DFT results

1. reaction cyclo[C(CH)CCHCHCH]* → cyclo[CCCHCHCH]* + CH* on Al/Sc-terminated Al3Sc(111): RPBE//rev-vdW-DF2 (remark: not checked against measurements) reaction energy for separately adsorbed reactants and products 0.31 eV
2. gas-phase dissociative electron attachment e⁻ + nPrNH2 → NH2CH2CH2⁻ + CH3, parent molecule: propylamine: B2GP-PLYP-D3(BJ)//ωB97X-D3(BJ) (remark: not checked against measurements) thermochemical onset at 0 K 3.49 eV
3. O interstitial at the Σ9 [1-10](114) symmetrical tilt boundary in bcc W, oxygen at an areal density of one atom per 0.21 nm² of interface, tensile loading normal to the interface at 0 K, no transverse strain allowed, 34-site bicrystal with a minimum width of 4.5 Å and interfaces 13 Å apart: RPBE (remark: not checked against measurements; the boundary with O rearranged before its highest stress) relative difference in ideal tensile strength (segregated minus clean boundary) -20.4 %
4. VSi2 (space group P6222), V-rich by 0.2 at.%: RPBE + dilute-defect thermodynamics (remark: the same calculation in r2SCAN missed its lab check on diffusion in compounds; a lower path may exist) effective activation energy for V-vacancy-mediated diffusion in the basal plane at 300 °C (formation + migration) 7.70 eV, E_a = E_f + E_m for diffusion in the ab plane mediated by Si antisite-vacancy pairs at 300 °C, effective value 12.24 eV, basal-plane apparent activation energy for diffusion by the V interstitial mechanism at 300 °C, formation plus migration 5.33 eV
5. isolated Rh atom on free-standing monolayer 1H-MoS2 with one ring bounded by three vacant S columns: rev-vdW-DF2 on r2SCAN+rVV10 geometries (remark: not checked against measurements; assumes that the spin changes freely; leaving the opening costs more) activation energy for penetration of the sheet from the site where it lands 0.91 eV
6. vacancy-compensated Sr-doped Pca2₁ HfO2, Sr on 3.12% of cation sites and vacancies on 1.56% of O sites, (111) thin film, in-plane biaxial strain 0%, one Hf31SrO63 quasirandom supercell, homogeneous ferroelectric switching along the polar/spacer layer-exchange path: r2SCAN+rVV10 (remark: another path to the same state is lower) V‡ per cation site 34.82 Å3, computed E_g (at the transition state) 4.23 eV
7. O-deficient site (V_O) with added H close to the a-Al2O3/a-InGaZnO4 interface, distance from interface 1 into the amorphous Al2O3: 1.2 Å: HSE06 (remark: one site in one model; includes a wider rearrangement of the stack; a lower structure may be missing; the passivant doesn't stay bonded at the defect; binding against interstitial H probably comes from the glass's unlike sites, not an attraction; not checked against measurements) hydrogen binding energy with respect to interstitial H 5.2 Å into amorphous Al2O3 (positive = bound), Fermi level in the middle of the amorphous InGaZnO4 band gap 0.56 eV
8. SiH3-covered Co/Si-terminated CoSi2(110), lateral cell area: 1.21 nm²: r2SCAN+rVV10//rev-vdW-DF2 (remark: not checked against measurements) average formation energy per adsorbate at a coverage of 6.6 nm⁻², relative to gas-phase SiH4 and H2 -0.92 eV, average formation energy per adsorbate at a coverage of 7.4 nm⁻², relative to gas-phase SiH4 and H2 -0.73 eV, average formation energy per adsorbate at a coverage of 8.2 nm⁻², relative to gas-phase SiH4 and H2 -0.60 eV, average formation energy per adsorbate at a coverage of 9.9 nm⁻², relative to gas-phase SiH4 and H2 -0.26 eV
9. RhSi (space group P213), free-standing 0.46 nm diameter [100] nanowire, 6 atoms per repeat, as Rh3Si3: r2SCAN (remark: this method missed its lab check on elements' work functions; partly reconstructed from the ideal cut) electron work function 4.48 eV
10. a-GaZnO (Ga:Zn = 1:5), O atom (bonded to 1 Ga and 3 Zn at 1.85 to 2.05 Å), pristine structure from quench run 2: r2SCAN (remark: such values missed their lab check; a learned potential made the glass) oxygen-17 quadrupolar coupling C_Q -2.34 MHz, electric field gradient asymmetry parameter 0.54
11. Si(110) with H termination away from the reaction site, reaction P(SiH3)3(g) → P(SiH3)2* + SiH3* (dissociative adsorption) at two bonded surface atoms (bare Si and bare Si), lateral cell area of 1.25 nm²: r2SCAN+rVV10 transition-state interatomic distance of the P–Si bond made in the reaction 2.32 Å, R(Si-Si) in the transition-state geometry, new bond 2.71 Å, d(P–Si) at the TS (bond cleaved) 2.43 Å, lower bound on the TS imaginary frequency 115 cm⁻¹
12. the gas-phase reaction SiH3N(CH3)2 → HN(CH3)2 + SiH2: transition-state theory on ωB97M-V//PBE0-D3(BJ) with Lindemann falloff (remark: this method missed its lab check on main-group rates) log10 of the rate coefficient in s⁻¹ at 300 °C with N2 as bath gas at 100 Pa -11.9
13. the gas-phase dissociative electron attachment e⁻ + SiMe2(tBu) → SiMe(tBu) + CH3⁻: B2GP-PLYP-D3(BJ)//ωB97X-D3(BJ) (remark: not checked against measurements) thermochemical onset at 0 K 2.78 eV
14. a-In–Ga–Zn–O with cation ratio In:Ga:Zn = 3:1:1, Ga atom (bonded to 5 O at 1.84 to 2.20 Å), pristine structure from quench run 2: LAK on r2SCAN geometries (remark: such values missed their lab check; a learned potential made the glass) C_Q(⁷¹Ga) 13.6 MHz
15. amorphous HfO2 surface bearing 6.7 OH groups per nm², reaction O-H* + Hf(NMe2)4 → O-Hf(NMe2)3* + HNMe2 (Hf(NMe2)4 = tetrakis(dimethylamido)hafnium) at a full inhibitor layer of 1,3-dimethylimidazol-2-ylidene (bound by IMe + H* → C5H9N2*; 0.8 per nm²), slab cell with a surface area of 1.19 nm²: r2SCAN+rVV10 (remark: not checked against measurements; one patch of a glass that a learned potential made) apparent activation energy relative to the separated reactants -2.05 eV, shift of the transition-state energy by the inhibitor, inhibited less uninhibited surface, each at its best site 0.00 eV, reaction energy from the separated reactants to the adsorbed products -3.38 eV, reaction energy between isolated reactants and isolated products -2.26 eV
16. zinc blende SiGe (space group F-43m), Cd substitutional on Si (Cd_Si), ordered alloy, lowest-energy configuration for each charge state: DD-r2SCAN (remark: not checked against measurements) lowest eigenvalue of the elastic dipole tensor in charge state -1, with the Fermi level at the VBM (positive for lattice expansion) 1.1 eV, middle of the three eigenvalues of the elastic dipole P, charge state q = -1, Fermi level pinned at the VBM, P > 0 for expansion 8.6 eV, maximum eigenvalue of the elastic dipole tensor P_ij for q = -1 and E_F = E_VBM (positive = expansive) 8.6 eV